DFT results

formation of cyclo[C(CH₂CH₃)CH₂CHCHCHCH]* and H* from cyclo[C(CH₂CH₃)CH₂CH₂CHCHCH]* on the Ru(0001) facet
functional: harmonic transition-state theory on RPBE//rev-vdW-DF2
decadic logarithm of the forward rate coefficient in s⁻¹ at 200 °C: 11.6
decadic logarithm of the forward rate coefficient in s⁻¹ at 300 °C: 11.8
decadic logarithm of the forward rate coefficient in s⁻¹ at 400 °C: 11.9
log10 of the reverse rate constant in s⁻¹ at 300 °C, per site at unit coverages: 6.1
log10 of the reactive sticking coefficient at 300 °C: -3.1